First-principles data

According to ωB97M-V//ωB97X-D3(BJ), the gas-phase dissociation Ru(EtCp)Et(CO)2⁻ → RuEt(CO)2⁻ + EtCp (remark: not checked against measurements) has an E_diss at 0 K of 2.35 eV.
According to r²SCAN, C at the Ir(111)/TaN(0001) coincidence interface with N-terminated WC-type TaN (site of lowest segregation energy, one solute atom per 1.02 nm², near-coincidence match of 16:13 surface cells, in-plane rotation 13.9°, misfit accommodated by straining TaN 2.7% and 2.7%) (remark: an idealized interface, with no sites tried inside the TaN) has a d_min(C-Ir) at the C solute of 1.90 Å, a d_min(C-N) at the C solute of 2.57 Å, an atoms-in-molecules (AIM) charge of the C solute atom of -0.34 e and a V_Voronoi of the C solute of 13.6 Å3.
At the HSE level, the complex formed by a N vacancy and Ge substituting for Al in wurtzite AlN (global-minimum configuration found for each charge state) (remark: not checked against measurements) shows a relaxation volume ΔV_rel of the +1 charge state, Fermi energy at the valence band edge of 0.9 Å3, a ΔV_rel (q = +1, E_F = E_C) of 7.9 Å3, a gradient of formation energy against tensile biaxial strain, (001) plane, charge +1, p-type limit (E_F at VBM) of 69 meV/%, a lowest slope of formation energy vs. tensile strain among defect orientations, uniaxial stress along [100], charge +1, Fermi level at the valence band maximum of 2 meV/% and a strain coefficient of the formation energy (tension positive) for uniaxial loading along [100] with free lateral relaxation, most positive over orientations, charge +1, Fermi level at E_V of 69 meV/%.
At the RPBE + a wind-force scattering model level, the jump of one solute Si atom into a neighboring W vacancy in W [Im-3m] (2.74 Å jump with fractional vector 0.5, 0.5, 0.5) (remark: the same calculation in r2SCAN missed its lab check; its sign is often wrong in transition metals) shows an electron-wind parameter K = ρZ_wind for I ∥ jump vector, counted negative when the wind drives the atom along the electron flow of 52 μΩ cm.
At the rev-vdW-DF2 level, ScCl3 [R-3] (remark: not checked against measurements; has imaginary modes) shows a harmonic formation enthalpy at 298 K relative to solid Sc and gaseous Cl2 at 1 bar of -2.304 eV per atom.
According to a collision-limit estimate on CCSD(T)//PBE0-D3(BJ), the gas-phase reaction BH3(PMe3) → BH3 + PMe3 (remark: not checked against measurements) has a log10 of the upper limit to the high-pressure-limit rate constant (s⁻¹) at 200 °C of 0.4, a log10 of the upper limit to the high-pressure-limit rate constant (s⁻¹) at 300 °C of 3.3 and a log10 of the upper limit to the high-pressure-limit rate constant (s⁻¹) at 400 °C of 5.4.
According to PBE0-D3(BJ)//ωB97X-D3(BJ), the gas-phase protolysis Ti(N(CH3)2)4 + CH3OH → Ti(N(CH3)2)3(CH3O) + HN(CH3)2 (remark: the same calculation in ωB97M-V missed its lab check on activation energies) has an enthalpy barrier at 298 K with respect to the free reactants on the singlet potential energy surface of -9.6 kJ mol⁻¹.
At the r2SCAN with HSE06 band edges level, Si on O's site in YAG (Y3Al5O12) [Ia-3d] (remark: a further charge may be stable) shows a maximum stable charge state of 6 e and a lowest stable charge state of -2 e.
According to ωB97M-V//r2SCAN+rVV10, the reaction O-Si(nPr)(OMe)2* + H → O-Si(nPr)(OMe)* + MeOH (ligand's removal by a hydrogen atom; following O-H* + Si(nPr)(OMe)3 → O-Si(nPr)(OMe)2* + MeOH; the grafted Si is bonded to one O of the surface) on α-cristobalite SiO2(101) with single silanols (one OH per surface Si) at 4.9 per nm² (cell cross-section 1.63 nm² parallel to the surface) (remark: not checked against measurements) has an activation barrier relative to the adsorbed state of 1.50 eV, a transition-state energy relative to the separated reactants of 1.54 eV, a reverse activation energy from the adsorbed products of 0.85 eV and a max(E_j − E_i) over all states i and later states j of the reaction path, including the desorbed state of 1.54 eV.
According to ωB97X-D3(BJ), gaseous WOCl4(AsH3) (name: (arsine)tetrachlorooxotungsten) has a minimum bond angle θ(Cl–W–Cl) of 88 degrees, a max. bond angle Cl-W-Cl of 160 degrees and a Cl–W–O angle of 100 degrees.
At the LAK on r2SCAN geometries level, an O atom (bonded to 1 In, 1 Ga and 1 Zn; 3.59 Å from the defect) at an O vacancy (charge +2; the missing O was bonded to 2 In and 1 Zn; nearest metals Zn at 2.4 Å, Zn at 2.8 Å, In at 2.9 Å, Ga at 3.9 Å and Zn at 4.0 Å) in InGaZnO4 (amorphous, low density, 4.75 g/cm³) (remark: such values missed their lab check; a learned potential made the glass; includes a lasting rearrangement of the glass) shows an electric quadrupole coupling constant C_Q of the O-17 nucleus of 5.61 MHz.
According to ωB97M-V//ωB97X-D3(BJ), the gas-phase dissociation SiH2(SMe) → SiH(SMe) + H (remark: not checked against measurements) has a D_0 of 2.12 eV.
At the r2SCAN+rVV10 level, the etch step (*Si)(*SiH)2SiF + HCl(g) → (*Si)(*SiH)SiClF + *SiH2 (HCl breaking the Si-Si chain bond) on Si(110) with a single hydrogen atom chemisorbed on each first-layer silicon atom (computational cell spanning 1.25 nm² in the surface plane) shows a Δμ_z per cell (TS − initial surface, z pointing out of the surface) of -0.42 e Å, a Hirshfeld charge on the reacting Cl atom at the transition state of -0.22 e, a Hirshfeld charge on the reacting H atom at the transition state of -0.03 e and an outward dipole moment of the cell with the products adsorbed, relative to the unreacted surface of -0.06 e Å.
At the B3LYP-D4/C-PCM level, intermediate 1 in the scission of the Ti-O bond of TiO2 (cluster model Ti(OH)2F-OTi(OH)3) by H3PO4 in an aqueous medium (3 further explicit waters, etchant at 1 mol/L, a path on which the metal first binds the new group; at this point: with the bond whole and a new group other than water on the metal) shows a Ti-O bond distance (bond to the leaving group) of 1.858 Å.
According to ωB97M-V/SMD//B3LYP-D4 with no outer waters and a literature proton hydration energy, the half-reaction [Sn(OH)3(H2O)3]⁺(aq) + 2 e⁻ → [Sn(OH)3]⁻(aq) + 3 H2O (remark: this method missed its lab check; the method's mean absolute error on like measurements is 0.49 V) has a standard reduction potential vs. SHE of 0.15 V.
According to transition-state theory on ωB97M-V//r2SCAN+rVV10 with a CCSD(T) cluster correction, the reaction H(g) + Cl* → HCl(g) (abstraction by a radical) at a surface Si atom on otherwise H-terminated 4H-SiC(11-20) (H* on an C next to the site, 1.07 nm² cell) (remark: r2SCAN+rVV10 missed its lab check on barriers) has a log10 of the number of barrier crossings per second per free site from the gas at 1 Torr, 1100 °C of 2.5, a log10 of the number of barrier crossings per second per free site from the gas at 1 Torr, 1350 °C of 3.0 and a log10 of the number of barrier crossings per second per free site from the gas at 1 Torr, 1600 °C of 3.4.